Task: estimate the r2SCAN result for rocksalt YC.
Answer: r2SCAN full-QHA average linear CTE at 300 K 8.1 ppm/K and degree of cancellation of the positive thermal expansivity contribution by negative-γ phonon modes at T = 300 K (r2SCAN meta-GGA) 0.00 %